Calculated properties

At the HISS level, the (001) surface plane of Zr₆Ru₅Pd (space group #71) (film 6.9 angstroms in thickness) (remark: doubtful: it includes the strain energy of another functional's geometry) shows an E_surf of 2.49 J/m². At the HSE06 hybrid DFT level, Fe₃Ni₄Al (space group #139) (remark: doubtful: the cells may be in different spin or electronic states, so their differences needn't come from the stated change) shows a net magnetic moment μ of 1.39 μ_B/atom. At the HSE06 hybrid DFT level, Sn substituting for Ge in Ag2CdGeTe4 (space group I-42m) (1 in 4) shows a calculated largest energy gap near the Fermi level of 0.571 eV and a calculated gap between the highest occupied and lowest unoccupied levels of 0.571 eV. At the SOGGA level, the (001) surface plane of Po (space group #221) (film 9.9 angstroms in thickness) shows a work function of 4.26 eV. According to HSE12s+SOC, the (110) surface plane of NbW₃ (space group #225) (film 9.0 angstroms in thickness) has a calculated band gap Eg of 0.00 eV. According to r2SCAN meta-GGA, a Cu_Mg center (site 2 of 2) in Mg₂CdZn₃Te₆ (space group #1) (substitution level 1/4) has a calculated largest energy gap near the Fermi level of 1.658 eV and a calculated gap between the highest occupied and lowest unoccupied levels of 0.000 eV. At the PET-MAD-S 1.6 (machine-learned potential) level, Zr2S (space group P-3m1) shows a bulk modulus K of 132 GPa. At the r2SCAN meta-GGA level, the (111) surface plane of Ti₆Ga₂C (space group #225) (film 14.0 angstroms in thickness) (remark: doubtful) shows a net magnetic moment μ of 0.46 μ_B/atom. At the r2SCAN meta-GGA level, the (110) surface plane of TaNbMoMn (space group #99) (film 13.2 angstroms in thickness) (remark: doubtful: the cells may be in different spin or electronic states, so their differences needn't come from the stated change) shows a work function of 4.53 eV. According to DFT-LDA, the (0001) surface plane of Ti₂Pt₃Zn₂ (space group #166) (film 13.2 angstroms in thickness) has a DOS near EF (about ±0.2 eV) of 0.501 states/eV per atom. At the r2SCAN meta-GGA level, a C_As center (site 3 of 3) in Ga₂AlAs₃ (space group #9) (substitution level 1/24) shows a substitution energy of 2.63 eV. According to GGA-PBEsol, Hf₂ZrTl₆Ga₃ (space group #69) has a ρ_calc of 12.32 g/cm3, a mean distance to the closest neighbouring atom of 2.930 angstrom, a length of lattice vector a of 5.881 angstrom, a b-axis lattice constant of 9.820 angstrom, a c lattice constant of 17.59 angstrom and a mean bond length at the Zr site for 12-fold coordination of 3.124 angstrom.